## La2BiSbO8 in No. 82
HSE06 results
remark: doubtful: the cell and its end members may not have kept one structure
mixing enthalpy with respect to I41/a LaBiO4 and I41/a LaSbO4: 2.554 meV/atom